DFT results

Within rev-vdW-DF2, HCl(ads) on Cu(111) is found to have an intra-adsorbate Cl–H bond length of 1.32 angstrom.
HCl(ads) on (Ni,Si)-terminated NiSi(111) (Si precoverage = 2.6 atoms/nm²) (1.16 nm² of surface per periodic cell) was studied in rev-vdW-DF2, where its intra-adsorbate Cl–H bond length equals 1.31 angstrom.
HCl adsorbed on Si-terminated TaSi2(10-12) was studied in rev-vdW-DF2, where its intra-adsorbate Cl–H bond length equals 1.31 angstrom.
Within rev-vdW-DF2, HCl adsorbed on Si-terminated tetragonal MoSi2(112) precovered with 3.2 CH per nm² (1.24 nm² of surface per periodic cell) is found to have an intra-adsorbate Cl–H bond length of 1.32 angstrom.
the HCl adsorbate on the Al termination of θ-CuAl₂(001) with an existing chlorine adlayer of 9.6 atoms nm⁻² (1.46 nm² of surface per periodic cell) was studied in rev-vdW-DF2 (remark: the surface itself rearranges; the layer has a lower arrangement that the search missed; may include a further rebuilding of the surface), where its intra-adsorbate Cl–H bond length equals 1.31 angstrom.
Within rev-vdW-DF2, HCl adsorbed on I-precovered Rh(111) with 6.0 I atoms per nm² (1.01 nm² of surface per periodic cell) is found to have an intra-adsorbate Cl–H bond length of 1.34 angstrom.